DFT results

## lithium zirconium arsenide (LiZrAs) in No. 129
DFT (r2SCAN) results
elastic shear modulus: 59 GPa
modulus of elasticity: 145 GPa

## Hf2ReCo3 intermetallic in No. 194
DFT (r2SCAN) results
magnetic moment: 0.00 μB/atom